DFT results

Al12Pd7Ba2 (P-6)
functional: r2SCAN meta-GGA
reflectivity (450 nm): 47 %
reflectivity (550 nm): 51 %
reflectivity (633 nm): 58 %
reflectivity (650 nm): 60 %

IrNbSi (P21/m)
functional: r2SCAN meta-GGA
reflectivity (450 nm): 52 %
reflectivity (550 nm): 55 %
reflectivity (633 nm): 56 %
reflectivity (650 nm): 56 %

Zn2Cu3Ni3 (Pmmm)
functional: r2SCAN meta-GGA
reflectivity (450 nm): 59 %
reflectivity (550 nm): 58 %
reflectivity (633 nm): 62 %
reflectivity (650 nm): 63 %

Au11PtLa (C2/m)
functional: r2SCAN meta-GGA
reflectivity (450 nm): 52 %
reflectivity (550 nm): 57 %
reflectivity (633 nm): 61 %
reflectivity (650 nm): 62 %

TiCo6Al (P4/mmm)
functional: r2SCAN meta-GGA
reflectivity (450 nm): 56 %
reflectivity (550 nm): 61 %
reflectivity (633 nm): 65 %
reflectivity (650 nm): 65 %

Ni8Ge2As (C2/m)
functional: r2SCAN meta-GGA
reflectivity (450 nm): 45 %
reflectivity (550 nm): 53 %
reflectivity (633 nm): 57 %
reflectivity (650 nm): 58 %

IrYC2 (Amm2)
functional: r2SCAN meta-GGA
reflectivity (450 nm): 32 %
reflectivity (550 nm): 38 %
reflectivity (633 nm): 44 %
reflectivity (650 nm): 45 %

GaNb2N (P63/mmc)
functional: r2SCAN meta-GGA
reflectivity (450 nm): 57 %
reflectivity (550 nm): 57 %
reflectivity (633 nm): 57 %
reflectivity (650 nm): 57 %

Y6Sb3As2Te (C2/m)
functional: r2SCAN+rVV10
reflectivity (450 nm): 35 %
reflectivity (550 nm): 37 %
reflectivity (633 nm): 37 %
reflectivity (650 nm): 37 %

RuCoNbSc (P4mm)
functional: r2SCAN meta-GGA
reflectivity (450 nm): 55 %
reflectivity (550 nm): 54 %
reflectivity (633 nm): 51 %
reflectivity (650 nm): 51 %

Fe5CaAs3 (P21/m)
functional: r2SCAN meta-GGA
reflectivity (450 nm): 44 %
reflectivity (550 nm): 47 %
reflectivity (633 nm): 49 %
reflectivity (650 nm): 50 %

V4Mo2Cr3 (P-3m1)
functional: r2SCAN meta-GGA
reflectivity (450 nm): 58 %
reflectivity (550 nm): 60 %
reflectivity (633 nm): 61 %
reflectivity (650 nm): 62 %

half-Heusler PbAuDy
functional: r2SCAN meta-GGA
reflectivity (450 nm): 53 %
reflectivity (550 nm): 57 %
reflectivity (633 nm): 57 %
reflectivity (650 nm): 57 %

AgPt8Ca3 (R3m)
functional: r2SCAN meta-GGA
reflectivity (450 nm): 53 %
reflectivity (550 nm): 58 %
reflectivity (633 nm): 63 %
reflectivity (650 nm): 64 %

AuY2As (Cmcm)
functional: r2SCAN meta-GGA
reflectivity (450 nm): 40 %
reflectivity (550 nm): 40 %
reflectivity (633 nm): 35 %
reflectivity (650 nm): 35 %

Bi3AlPd12 (P4/mmm)
functional: r2SCAN meta-GGA
reflectivity (450 nm): 65 %
reflectivity (550 nm): 66 %
reflectivity (633 nm): 65 %
reflectivity (650 nm): 65 %

ZrGeTe (P4/nmm)
functional: r2SCAN meta-GGA
reflectivity (450 nm): 43 %
reflectivity (550 nm): 40 %
reflectivity (633 nm): 37 %
reflectivity (650 nm): 36 %

Zn6PtNiSr2 (Fm-3m)
functional: r2SCAN meta-GGA
reflectivity (450 nm): 48 %
reflectivity (550 nm): 38 %
reflectivity (633 nm): 42 %
reflectivity (650 nm): 41 %

NiTlS (P21/c)
functional: r2SCAN+rVV10
reflectivity (450 nm): 43 %
reflectivity (550 nm): 45 %
reflectivity (633 nm): 44 %
reflectivity (650 nm): 43 %

InAg2La (P63/mmc)
functional: r2SCAN meta-GGA
reflectivity (450 nm): 44 %
reflectivity (550 nm): 51 %
reflectivity (633 nm): 54 %
reflectivity (650 nm): 55 %

RhFeV6 (Cmmm)
functional: r2SCAN meta-GGA
reflectivity (450 nm): 55 %
reflectivity (550 nm): 62 %
reflectivity (633 nm): 66 %
reflectivity (650 nm): 67 %

PdS2 (Pnnm)
functional: r2SCAN meta-GGA
reflectivity (450 nm): 35 %
reflectivity (550 nm): 30 %
reflectivity (633 nm): 38 %
reflectivity (650 nm): 40 %

ordered SrMg0.5Zn2.5 (Cmcm)
functional: r2SCAN meta-GGA
reflectivity (450 nm): 57 %
reflectivity (550 nm): 67 %
reflectivity (633 nm): 71 %
reflectivity (650 nm): 71 %

RhTi10Sb5 (I422)
functional: r2SCAN meta-GGA
reflectivity (450 nm): 45 %
reflectivity (550 nm): 42 %
reflectivity (633 nm): 48 %
reflectivity (650 nm): 49 %